Simulation summary

Al6CoCu2Ni (space group P3m1) by r²SCAN -> computed band gap Eg 0.00 eV